crystal & symmetry & system & functional & result \\
\hline
Mg6LuSc & P-6m2 & - & PBEsol & unit-cell parameter a 6.469 Å; c 5.095 Å \\
ordered Ge$_{1.5}$Si$_{1.5}$N$_4$ & #174 & - & r2SCAN & unit-cell parameter a 7.823 Å; c 2.991 Å \\
Ti$_8$Al$_4$CN$_3$ & #164 & - & r2SCAN & unit-cell parameter a 3.001 Å; c 27.27 Å \\
Ta$_2$Si$_3$C$_5$ & #156 & - & PBE & unit-cell parameter a 3.197 Å; c 13.55 Å \\
Ge$_2$SbBiTe$_5$ & #156 & - & rev-vdW-DF2 & unit-cell parameter a 4.302 Å; c 17.23 Å \\
Cd$_2$PCl & #160 & +2.4% biaxial strain in the (0001) plane, indexed on the ordered cell & PBEsol & unit-cell parameter a 4.392 Å; c 20.09 Å \\
NbWSe$_3$Te & #156 & - & PBE+D3(BJ) & unit-cell parameter a 3.390 Å; c 13.00 Å \\
sulphur & #154 & substitutional Se dopant, 1 of 27 replaced & PBE & unit-cell parameter a 4.954 Å; c 4.444 Å; mean dopant-site bond length (CN = 2) 2.234 Å; relative variation of the volume per atom -0.031 % \\